First-principles data

[r2SCAN molecular dynamics] pristine Mo(100), recoil ejection of Mo from the surface, kick 25° from the outward normal at a random open azimuth to the outermost Mo, which has 9 Mo–Mo bonds to the surface, 0.79 nm² cell at 0 K (remark: not checked against measurements): outward kinetic energy left to the Mo once it has escaped (estimated after a recoil of 8.699 eV) = 0.19 eV, outward kinetic energy left to the Mo once it has escaped (estimated after a recoil of 9.177 eV) = 0.56 eV, outward kinetic energy left to the Mo once it has escaped (estimated after a recoil of 10.18 eV) = 1.41 eV